Calculated properties

r²SCAN+rVV10 predicts that PbCsF3 (Amm2) has a shear modulus of 5 GPa and a Young's modulus of 14.3 GPa.
DFT (r2SCAN) predicts that M'-TaDyO4 has a shear modulus of 79 GPa and a Young's modulus of 204 GPa. In the lab, TaDyO4 (phase not stated) shows a Young's modulus of 135.45 GPa.
r²SCAN+rVV10 gives Ba2AsCl (P63/mmc) a shear modulus of 17.2 GPa and a Young's modulus of 43.4 GPa.
DFT (r2SCAN) predicts that fergusonite NbLaO4 has a shear modulus of 39 GPa and a Young's modulus of 103 GPa.
DFT (r2SCAN) gives Li3BP2O8 (P-1) a shear modulus of 37 GPa and a Young's modulus of 94 GPa.
r²SCAN+rVV10 gives AgBrF4 (C2/m) a shear modulus of 8.3 GPa and a Young's modulus of 23.1 GPa.
DFT (r2SCAN) predicts that InNa2O2F (P63/mmc) has a shear modulus of 51.1 GPa and a Young's modulus of 128 GPa.
DFT (r2SCAN) predicts that Ti3LiN4 (C2/m) has a shear modulus of 186.2 GPa.
DFT (r2SCAN) predicts that GaInMgO4 (R3m) has a shear modulus of 67 GPa and a Young's modulus of 177 GPa.
DFT (r2SCAN) gives Cu4NaP2 (R-3m) a shear modulus of 31 GPa and a Young's modulus of 82 GPa.
DFT (r2SCAN) predicts that NaBaGaH6 (F-43m) has a shear modulus of 19.6 GPa and a Young's modulus of 49.2 GPa.
DFT (r2SCAN) predicts that Ru4MgSi3 (P4/mmm) has a shear modulus of 124.1 GPa and a Young's modulus of 318 GPa.
DFT (r2SCAN) gives CaO2 (Cmce) a shear modulus of 47 GPa and a Young's modulus of 122 GPa.
DFT (r2SCAN) gives RhAlLa2O6 (R-3) a shear modulus of 77 GPa and a Young's modulus of 204 GPa.
DFT (r2SCAN) predicts that TaMg2N3 (C2/c) has a shear modulus of 79 GPa and a Young's modulus of 204 GPa.
r²SCAN+rVV10 predicts that BiBaK3Te (P-6m2) has a shear modulus of 10.6 GPa and a Young's modulus of 27.2 GPa.
DFT (r2SCAN) predicts that VTiGe (I4/mmm) has a shear modulus of 66 GPa and a Young's modulus of 175 GPa.
DFT (r2SCAN) gives GaCoFeSi (F-43m) a shear modulus of 101 GPa and a Young's modulus of 259 GPa.
DFT (r2SCAN) gives BN (F-43m) a shear modulus of 403 GPa and a Young's modulus of 901 GPa. Experiment gives it a shear modulus of 409 GPa (cubic, isotropic average) and a Young's modulus of 909 GPa (cubic, polycrystal, 298 K).
DFT (r2SCAN) predicts that ErCo3Si2 (Imma) has a shear modulus of 120.7 GPa and a Young's modulus of 298 GPa.
DFT (r2SCAN) gives NiSiP2 (P-4m2) a shear modulus of 46.8 GPa and a Young's modulus of 124 GPa.
DFT (r2SCAN) gives Sm3Ga5SiO14 (P3) a shear modulus of 53 GPa and a Young's modulus of 138 GPa.
DFT (r2SCAN) gives Ca2BiVO6 (Cmc21) a shear modulus of 31.5 GPa and a Young's modulus of 82 GPa.
DFT (r2SCAN) predicts that HfYbO3 (Pnma) has a shear modulus of 91 GPa and a Young's modulus of 233 GPa.
DFT (r2SCAN) gives BaSn(BO3)2 (R-3) a shear modulus of 43 GPa and a Young's modulus of 114 GPa.
r²SCAN+rVV10 gives Cs3BP2 (P21/c) (nonmagnetic calculation) a shear modulus of 4.9 GPa and a Young's modulus of 13.3 GPa.
DFT (r2SCAN) gives NiGa (P213) a shear modulus of 71 GPa and a Young's modulus of 186 GPa.
DFT (r2SCAN) predicts that ZnMoN2 (P63mc) has a shear modulus of 112 GPa and a Young's modulus of 293 GPa.
DFT (r2SCAN) predicts that NbTiZr2Sb2 (P-4m2) has a shear modulus of 32.1 GPa and a Young's modulus of 89.1 GPa.
r²SCAN+rVV10 gives SrI2 (Pnma) a shear modulus of 5 GPa and a Young's modulus of 13.3 GPa.
DFT (r2SCAN) gives Al2NiMo2B2 (Cmmm) a shear modulus of 132.4 GPa and a Young's modulus of 332 GPa.
DFT (r2SCAN) predicts that h-ZrRuP (P-62m) has a shear modulus of 95.5 GPa and a Young's modulus of 251 GPa.